magnesium hexafluorosilicate [#225]; LDA; static dielectric constant: 4.2
MgZnO2 [P-6m2], at 4 GPa; r2SCAN; change in volume: -2.510 %
PtCo4Pd [#10]; PBEsol; net magnetic moment: 1.24 μB/atom
SrNbNO2 [#108]; HSE06 (remark: without LO-TO splitting); highest zone-center phonon frequency: 960 cm-1